Formula	System	Method	Remark	Result
low-density amorphous structure of InGaZnO₄ at 4.75 grams per cubic centimetre	Ga atom (bonded to 4 O; 3.46 Å from the defect) at an O vacancy holding two H (charge 0; as two H on metals; the missing O was bonded to 1 In and 3 Zn; nearest metals Zn at 1.9 Å, In at 2.0 Å, Zn at 2.1 Å, Zn at 2.9 Å and Zn at 3.1 Å)	r2SCAN meta-GGA	such values missed their lab check; a learned potential made the glass; the sign means little, as η is near 1	quadrupole interaction constant C_Q of the ⁷¹Ga nucleus 32.3 MHz; EFG tensor asymmetry 0.92
methylated amorphous SiO₂ as a model for SiOCH, with 2.8 Si–CH₃ nm⁻² and 1.4 OH nm⁻²	reaction [C4H9O3P]H* + Hf(NMe2)4 → [C4H9O3P]Hf(NMe2)3* + HNMe2 (Hf(NMe2)4 = tetrakis(dimethylamido)hafnium) at a full inhibitor layer of butylphosphonic acid (bound by BuPO3H2 + OH* → PC4H10O3* + H2O; 0.7 per nm²), cell footprint 1.45 nm²	HSE06-D3(BJ)//r2SCAN+rVV10	not checked against measurements; from a constrained structure, not a true saddle; one patch of a glass that a learned potential made; the slab may have a lower form	TS energy relative to separated reactants -1.10 eV